Calculations on ScBr2Cl in Pm with GGA-PBEsol yield a formation energy of -1.93 eV/atom.
Calculations on ordered ZnS0.75Se0.25 in Cm, No. 8 with MACE-MPA-0 (machine-learned potential) yield a formation energy of -0.79 eV/atom.
With MACE-MPA-0 (machine-learned potential), we obtain for Li3Ag5 in P3m1 a formation energy of -0.08 eV/atom.
With rSCAN, we obtain for SrCaTi2O6 in I-42m (remark: doubtful: it includes the strain energy of another functional's geometry) a formation energy of -3.47 eV/atom.
With DFT-LDA, we obtain for zinc-blende mercury selenide (remark: doubtful: it includes the strain energy of another functional's geometry) a formation energy of -0.20 eV/atom. Experiment gives HgSe (F-43m) a formation enthalpy of -59.5 kJ/mol, or -0.308 eV/atom (298 K).
Calculations on SnPbCs2Br6 in P4/mmm, No. 123 with r2SCAN meta-GGA (remark: doubtful: it includes the strain energy of another functional's geometry) yield a formation energy of -1.54 eV/atom.
Calculations on Ti3Hf2C2N3 in I4/mmm with GGA-PBE yield a formation energy of -1.38 eV/atom.
Calculations on ZnHg2Te3 in Imm2, No. 44 with r2SCAN+rVV10 (remark: doubtful: it includes the strain energy of another functional's geometry) yield a formation energy of -0.27 eV/atom.
Calculations on In2Al2Sb3N in Cmm2, No. 35 with GGA-PBEsol yield a formation energy of -0.03 eV/atom.
With AM05, we obtain for Ni3Co2Fe5 in P4/mmm, No. 123 a formation energy of 0.00 eV/atom.
Calculations on NiCoHfSi2 in I-4m2, No. 119 with GGA-PBEsol yield a formation energy of -0.81 eV/atom.
Calculations on Zr3C2 in R3m with GGA-PBE yield a formation energy of -0.77 eV/atom.